Cl on C's site in 3C-SiC [F-43m] (charge +3, no free-carrier scattering, 1e20 defects/cm³) was studied in PBEsol (partly with r²SCAN force constants) + T-matrix and Boltzmann transport (remark: the same calculation in r2SCAN missed its lab check on dopants that give free carriers; the defect's scattering is probably a little low; may not be converged in the phonon mesh; from a small supercell, whose images affect the defect strongly), where its phononic thermal conductivity kph at 200 K equals 369 W/mK, its phononic thermal conductivity kph at 400 K equals 177 W/mK and its phononic thermal conductivity kph at 600 K equals 123 W/mK.